Within HSE06, interstitial O near the interface of amorphous HfO2 on amorphous InGaZnO4 (5.5 Å into the amorphous HfO2 from interface 2, bonded to 2 Hf + 1 O at charge +2, bonded to 3 Hf at charge -2) (remark: one site in one model; its depth differs with its charge; this method missed its lab check) is found to have a one third of the trace of the 17O hyperfine tensor A, atom with the most spin, charge state -1 of -56.8 MHz. Within HSE06, Ga_Hf near the a-HfO2/a-In3GaZn2O8 interface (0.1 Å into the amorphous In3GaZn2O8 from interface 1, at a site bonded to 6 O) (remark: one site in one model; this method missed its lab check) is found to have a one third of the trace of the 17O hyperfine tensor A, atom with the most spin, charge state 0 of -62.9 MHz.